Within WC, Ni_Fe in CrFeB4 [#187] (1 out of 4) (remark: doubtful: it includes the strain energy of another functional's geometry) is found to have a substitution energy E_sub of 0.87 eV.
Within PBE+D3(BJ), P_C (site 2 of 5) in carborundum [#156] (1 out of 20) (remark: doubtful: it includes the strain energy of another functional's geometry) is found to have a substitution energy E_sub of 2.36 eV.
Within DFT-r2SCAN, Sn_In (site 2 of 6) in In6N5P [#156] (1 out of 24) (remark: doubtful) is found to have a substitution energy E_sub of 0.66 eV.
Within DFT-r2SCAN, Si_P in a sheet of MgP2SnS6 (1 out of 6) is found to have a substitution energy E_sub of -0.67 eV.